When lanthanum zinc nitride (La6ZnN2) in I4/mmm is calculated with r²SCAN+rVV10, the quadrupole coupling size (N) is 0.782 MHz and the highest NQR line (N) is 0.587 MHz.

We ran r²SCAN + spin-orbit coupling on ordered Rb0.75K0.25Br in Pm-3m and found that its valence spin splitting is 0.00 meV, its valence spin splitting coefficient α is 0.00 eV Å, its conduction spin splitting is 0.00 meV and its conduction spin splitting coefficient α is 0.00 eV Å.

When sodium actinium osmium oxide (Na2AcOsO6) in P21/c is calculated with r²SCAN, the electrons per atom (filled shells, O 2p) is 4.8 and the band centre from the Fermi level (filled shells, O 2p) is -3.43 eV.

We ran r²SCAN on intermetallic GdNi in Cmcm and found that its plasma frequency is 4.22 eV, its rms Fermi velocity is 4.52 ×10⁵ m/s, its resistivity times mean free path is 13.3 ×10⁻¹⁶ Ω m², its lowest plasma frequency is 3.34 eV, its highest plasma frequency is 4.85 eV and its resistivity times mean free path along best axis is 10.5 ×10⁻¹⁶ Ω m².